Computed values

C_Hf point defect close to the interface of amorphous HfO2 on amorphous InGaZn4O7, 1.2 Å into the amorphous HfO2 from interface 1, at a site bonded to 5 O; hybrid DFT (HSE06) (remark: one site in one model; this method missed its lab check); a_iso (17O, atom with the most spin, q = +1): -43.4 MHz
O_i near the interfaces of HfO2 with a SiO2 interlayer on Si(110), 1.1 Å into the amorphous HfO2 from interface 3, the second interface of SiO2 with HfO2, bonded to 3 Hf + 1 O at charge 0, bonded to 2 Hf at charge -2; hybrid DFT (HSE06) (remark: one site in one model; this method missed its lab check); a_iso (17O, atom with the most spin, q = -1): -38.4 MHz
interstitial O near the interface of amorphous Hf0.5Zr0.5O2 on amorphous SiO2, 1.2 Å into the amorphous Hf0.5Zr0.5O2 from interface 1, bonded to 3 Zr at charge +1, bonded to 3 Zr at charge -2; hybrid DFT (HSE06) (remark: one site in one model; the defect moves or rebonds away from this site; this method missed its lab check); a_iso (17O, atom with the most spin, q = +1): -47.7 MHz